Crystal & Symmetry & Case & Theory & Remark & Net magnetic moment [μB per atom] \\
\hline
Co-Al compound Co$_3$Al & #225 & - & PBEsol & - & 0.99 \\
Cr2P & Fm-3m & - & MGGAC & - & 1.93 \\
molybdenum tantalum oxide (MoTaO$_4$) & #10 & - & LDA & - & 0.48 \\
KRbGd$_2$Se$_2$S$_2$ & #6 & 2 + 2 superlattice & r²SCAN & - & 1.75 \\
Fe2RbSe2 & I4/mmm & - & PBEsol & - & 1.15 \\
Cr$_2$TiTe$_2$Se$_2$ & #8 & 1 + 1 superlattice & PBEsol & - & 0.93 \\
Zr-Ti-Mn-Rh compound Zr$_2$Ti$_2$Mn$_3$Rh & #123 & 4 + 4 superlattice & LDA & doubtful: the result may owe much to the strain of another method's geometry & 0.41 \\
Fe3Co2Ir2Cu & P4mm & 1 + 1 superlattice & MS-B86bl & - & 1.65 \\
B1 MnO & - & - & HSE06 & not the ground state & 2.49 \\
Fe-Pd-Cu compound FePd$_2$Cu & #123 & - & r²SCAN & - & 0.96 \\
Pd2Pt2CoNi & P4mm & 1 + 1 superlattice & LDA & - & 0.65 \\
full-Heusler VRu$_2$Si & - & - & MS2 & not the ground state & 0.25 \\
Ca$_2$Eu$_2$As$_2$O & #139 & 1 + 1 superlattice & HSE06 & - & 2.00 \\
Nb-Co-Ir-Ni compound Nb$_2$CoIrNi$_8$ & #31 & 2 + 2 superlattice & PBEsol & - & 0.24 \\
Ir$_2$Co$_2$SiGe & #99 & 1 + 1 superlattice & v2-sregTM & doubtful: the cells may be in different spin or electronic states, so their differences needn't come from the stated change & 0.42 \\
CoPtNi & P-6m2 & - & LDA & - & 0.96 \\